Calculated properties

r2SCAN run on low-density non-crystalline InGaZnO4 (mass density 5.24 g/cm³), O atom (bonded to 1 In and 2 Ga; 3.45 Å from the defect) at an O vacancy (charge +2; the missing O was bonded to 2 Ga and 1 Zn; nearest metals Zn at 2.3 Å, Ga at 2.5 Å, Ga at 2.7 Å, In at 3.3 Å and Ga at 3.8 Å) (remark: not checked against measurements; a learned potential made the glass; includes a lasting rearrangement of the glass; without the cell's charged background, about 0.2 eV higher per unit of positive charge; with the core hole its sign may differ) finished: initial-state O 1s binding-energy shift (relative to its element's mean in the defect-free film) = 0.11 eV, initial-state O 1s binding-energy shift (relative to the same atom without the defect) = 0.03 eV